First-principles data

| Crystal | Space group | Theory | Theoretical bandgap energy [eV] | measured |
|---|---|---|---|---|
| cinnabar-type mercury(II) selenide | #154 | HSE | 1.19 | HgSe (F-43m): band gap 0.0 eV (zero-gap material) |